DFT results

With HSE06, we obtain for V6CrRu (P4/mmm) a calculated band-gap energy of 0.00 eV.
With r²SCAN, we obtain for Cu7Sn3 (C2/m) (ε_[001] = +3%, uniaxial) (remark: doubtful: the k-mesh, or the interpolation on it, may be too coarse) a strain energy of 0.535 meV/atom and a uniaxial stress (tension positive) of 0.168 GPa.
Calculations on Au2Co2TeO6 (C2/m) ((010) biaxial strain, ε_∥ = +4.5%, ε_⊥ = 0) with HSE06 yield a magnetic moment per atom of 0.55 μ_B/atom.
Calculations on AgScSeS (R3m) with v2-sregTM yield a m_e* of 1.26 m_0.